{"formula": "rock-salt BaO", "sg": "Fm-3m", "case": "(110) surface, 11.9 Å film", "xc": "SevenNet-l3i5 (machine-learned potential)", "γ_surf [J/m^2]": 0.66}
{"formula": "D022 Al₃Ti", "case": "(100) face, thickness t = 7.6 Å", "xc": "r2SCAN", "remark": "doubtful: it includes the strain energy of another functional's geometry", "γ_surf [J/m^2]": 1.98}
{"formula": "FeVSb", "sg": "F4̄3m", "case": "(110) face, thickness t = 10.2 Å", "xc": "revTPSS", "remark": "doubtful: it includes the strain energy of another functional's geometry", "γ_surf [J/m^2]": 2.23}
{"formula": "CoNiSi4", "sg": "P4/mmm", "case": "(101) surface, 12.4 Å film", "xc": "PBEsol", "remark": "doubtful: it includes the strain energy of another functional's geometry", "γ_surf [J/m^2]": 1.56}
{"formula": "rock-salt YSb", "sg": "Fm-3m", "case": "(001) surface, 15.3 Å film", "xc": "PBEsol", "γ_surf [J/m^2]": 0.64}
{"formula": "cubic ZrN", "case": "(001) face, thickness t = 11.4 Å", "xc": "rev-vdW-DF2", "remark": "doubtful: it includes the strain energy of another functional's geometry", "γ_surf [J/m^2]": 1.72}
{"formula": "MgZnO2", "sg": "Cmmm", "case": "(100) surface, 7.8 Å film", "xc": "SevenNet-l3i5 (machine-learned potential)", "γ_surf [J/m^2]": 2.55}
{"formula": "B2 MnNi", "sg": "Pm3̄m", "case": "(110) face, thickness t = 12.2 Å", "xc": "MEAM (force field)", "γ_surf [J/m^2]": 0.68}